{"compound": "atomic bromine overlayer on the silicon-terminated (021) face of C49-TiSi2 (unit cell with a < c < b)", "system": "periodic surface cell of 1.36 square nanometres", "method": "rev-vdW-DF2", "remark": "not checked against measurements; the surface itself rearranges; may be far too high, as forms that rebuild the surface were set aside", "mean formation energy per adsorbate (10.3 per nm², against Br2(g)) [eV]": -1.49}